Compound & System & Theory & Remark & Mean effective coordination number of Si & Mean bond length of Si [Å] & Mean Bader charge of Si [e] & Mean change in the bond vectors far from the dopants [Å] \\
\hline
a free-standing (111) film of 6 cation layers cut from polar orthorhombic (Pca21) Hf0.5Zr0.5O2 & polar axis c, Hf and Zr in alternate planes, with 1 × (OH⁻ added on the positive face and H⁺ added on the negative face), doped with 1 Si for Hf per 45 Å² cell, dopants in the outermost cation layer at the polarization's negative face & r2SCAN+rVV10 & not checked against measurements; includes a lasting rearrangement of the host & 4.0 & 1.642 & 3.20 & 0.00 \\